First-principles data

Crystal & Space group & System & Functional & Remark & Result \\
\hline
amorphous In-Zn oxide (In:Zn = 1:1) & - & O atom (bonded to 3 In; 3.50 Å from the defect) at interstitial H (charge -1; as a hydroxyl; nearest metals Zn at 2.5 Å, Zn at 2.7 Å, In at 2.8 Å, In at 2.8 Å and In at 3.0 Å) & r²SCAN & such values missed their lab check; a learned potential made the glass; it may ionize in a larger cell; metals trap two of the electrons, and in HSE06 such forms are almost never as stable as charge +1 & ¹⁷O C_Q 5.20 MHz; η (EFG) 0.31 \\
a-InGaZnO (In:Ga:Zn = 1:2:1) & - & Zn atom (bonded to 4 O; 2.75 Å from the defect) at an O vacancy with one H 3.5 Å away (charge -1; as H on metal; the missing O was bonded to 1 In and 2 Ga; the metals nearest to the vacant site are In at 1.5 Å, Ga at 1.7 Å, In at 2.6 Å, Ga at 2.9 Å and Ga at 3.2 Å) & r²SCAN & such values missed their lab check; a learned potential made the glass; metals trap two of the electrons, and in HSE06 such forms are almost never as stable as charge +1 & ⁶⁷Zn NQCC (C_Q) 24.4 MHz; η (EFG) 0.50 \\
wurtzite AlN & P63mc & Ge on Al's site next to Li on Al's site, charge -1 & r²SCAN & such values missed their lab check, which had only other elements & Al 2p BE(defective) − BE(pristine), initial state only, 2-atom mean for the lower-valued of 2 kinds of site at 2.7 Å from the defect centre -0.62 eV; mean Al 2p BE shift vs. defect-free bulk in the initial-state approximation (2 atoms 2.7 Å from the defect centre, higher-valued of 2 groups at this distance) -0.55 eV; Al 2p ΔBE (initial state, defective minus perfect crystal, 2-atom average at 3.4 Å from the defect center) -0.81 eV; Al 2p XPS binding energy shift from the pristine host (initial-state approximation, one atom 3.8 Å away from the defect center) -0.78 eV; Al 2p ΔBE (initial state, defective minus perfect crystal, 2-atom average at 4.1 Å from the defect center) -0.82 eV; Al 2p ΔBE (initial state, defective minus perfect crystal, 2-atom average at 4.4 Å from the defect center) -0.79 eV \\
Gd substituting for Hf at a (011)-oriented head-to-tail 90° domain wall in ferroelectric orthorhombic Hf0.5Zr0.5O2 (Pca21) & - & a twin that exchanges b and c, by the operation (a,c,b), cations ordered in planes that alternate along a, charge -1, defect at (0, 0, 0) of the non-polar parent's cell, one defect per 75 Å² of wall & LDA on r²SCAN+rVV10 geometries & not checked against measurements; the periodic cell distorts the wall's potential step; uncorrected for its images' field, which can attract the wall & absolute difference in defect energy between the two domains 0.001 eV \\
SiGe:Mg (F-43m, N_Mg = 3.7×10²⁰ cm⁻³, 1.56% of Si sites) & - & ordered alloy, periodic array of neutral dopants, at the undoped r2SCAN lattice, no spin-orbit coupling & r²SCAN & not checked against measurements; its carriers are neither clearly free nor bound & doping-induced conduction band edge shift (aligned at the host cores) 0.036 eV; unfolded weight at the conduction band edge Ec 98 %; Mg contribution to the conduction band minimum 0.2 %; difference in conduction band edge energy between spin channels (minority minus majority) 0.001 eV \\
aqueous peracetic acid oxidizing the Si-Si bond of the SiGe model cluster Si(OH)3-Si(SiH3)(GeH3)2 & - & 3 further explicit waters, etchant at 1 mol/L, multistep oxidation & ωB97M-V/SMD//B3LYP-D4 & this method missed its lab check; in ωB97M-V/SMD it lies below a neighboring minimum, so is no barrier from that side & relative free energy of the second transition structure (H transfer) at 25 °C, with the sum of the isolated reactants set to zero 55.3 kJ/mol \\
a free-standing (-111) film of 6 cation layers cut from monoclinic (P21/c) Hf0.5Zr0.5O2 & - & Hf and Zr in alternate planes, bare, doped with 2 Nd for Hf and 1 O vacancy per 44 Å² cell, dopants in the second cation layer & r²SCAN on r²SCAN+rVV10 geometries & the same calculation in r2SCAN+rVV10 missed its lab check; includes a move of the O vacancy to the surface & Nd dopant segregation energy from the center of the film (negative favors segregation) -0.412 eV per Nd \\
B-Nb2O5 & C2/c & Co on Nb's site & DD-RSH-CAM & - & r_min(Co–O), charge state q = +3 1.77 angstrom; Δr(Co) from the lattice site, q = +3 1.47 angstrom; r_min(Co–O), charge state q = -1 1.91 angstrom; Δr(Co) from the lattice site, q = -1 0.20 angstrom; r_min(Co–O), charge state q = -2 1.86 angstrom; Δr(Co) from the lattice site, q = -2 0.16 angstrom \\